Formula & Space group & lab value & Method & Remark & Energy of formation [eV per atom] \\
\hline
tetragonal Pt4GeSi & P4/mmm & - & DFT-r2SCAN & - & -0.60 \\
monoclinic Tl2YScTe3S & Pm & - & optB88-vdW & doubtful: it includes the strain energy of another functional's geometry & -1.17 \\
rhombohedral ZnCdMg2S4 & R3m & - & MS0 & - & -1.16 \\
orthorhombic AgCuFr2S4 & Amm2 & - & DFT-HSE06 & - & -0.51 \\
ScAlSe2O6F2 & Pm & - & optB88-vdW & doubtful: it includes the strain energy of another functional's geometry & -2.26 \\
RuCuAl4 & P4/mcc & - & DFT-HSE06 & doubtful & -0.30 \\
cubic GaNi4Ge3 & Im-3m & - & r²SCAN+rVV10 & - & -0.09 \\
Hf2TiRh & P4/mmm & - & r²SCAN-L & - & -0.43 \\
SnSi5C4Ge2 & P3m1 & - & SCAN & doubtful: it includes the strain energy of another functional's geometry & 0.32 \\
hexagonal niobium disulphide & P63/mmc & NbS2 (phase not stated): formation enthalpy = -356 kJ/mol (298.15 K) & SCAN+rVV10 & - & -1.23 \\
tetragonal In4BaGeSi2 & P4/mmm & - & optB88-vdW & - & -0.03 \\
rhombohedral IrBaAs2 & R-3m & - & DFT-HSE06 & - & -0.82 \\